Computed values

The reaction [C4H7O]* + HfCp2Me2 → Me* + [C4H7O]Hf(C5H5)2Me* (HfCp2Me2 = bis(cyclopentadienyl)dimethylhafnium) at a full inhibitor layer of butanal (bound by butanal → C4H7O* + ½ H2; 3.8 per nm²) on bare (0001) face of ruthenium (1.57 nm² supercell, gas pressure 10 Pa) was studied in transition-state theory on optB88-vdW//r2SCAN+rVV10 (remark: not checked against measurements; with estimated vibrations), where its Arrhenius activation energy of the surface reaction starting from the adsorbed state at 250 °C equals 0.70 eV, its log10 k_fwd (k_fwd in s⁻¹, adsorbed reactant) at 250 °C equals 3.8, its log10 of the back-reaction rate constant in s⁻¹ at 250 °C equals 1.7 and its log₁₀ of the forward reaction rate per surface site (s⁻¹) at 250 °C, back reaction ignored equals -2.6.
Within transition-state theory on rev-vdW-DF2//r2SCAN+rVV10, the reaction O-H* + ZnEt2 → O-ZnEt* + C2H6 (ZnEt2 = diethylzinc) at a full inhibitor layer of aniline (bound by aniline + OH* → C6H6N* + H2O; 4.2 per nm²), less one molecule per cell, on amorphous HfO2 film surface with an areal OH density of 6.7/nm² (1.19 nm² supercell, gas pressure 10 Pa) (remark: not checked against measurements; one patch of a glass that a learned potential made; with estimated vibrations) is found to have an Arrhenius activation energy of the surface reaction starting from the adsorbed state at 250 °C of 0.58 eV, a log10 k_fwd (k_fwd in s⁻¹, adsorbed reactant) at 250 °C of 6.1, a log10 of the back-reaction rate constant in s⁻¹ at 250 °C of -1.3 and a lg of the reactive collision probability at the surface at 250 °C of -6.5.